Simulation summary

r2SCAN on r2SCAN+rVV10 geometries gives a C atom (in a molecule with no bond to the surface; bonded to 4 C; one of 2 alike) of intact adsorbed 2,2,6,6-tetramethyl-3,5-heptanedione (enol) on α-cristobalite SiO<sub>2</sub>(101) surface with 4.9 single silanol groups per nm² (coverage 0.61 per nm²) a ground-state q<sub>Bader</sub>(C) of 0.09 e, a Bader charge of C with the core hole (hole charge included) of -1.01 e, a core-hole-induced increase in the adsorbate's Bader electron count (overestimates CT) of 0.05 and a difference between the highest and lowest initial-state C 1s shifts of like atoms of 0.05 eV.